DFT results

Within BEEF-vdW, ZrHfY (P3m1) is found to have an average volume per atom of 25.4 Å3/atom.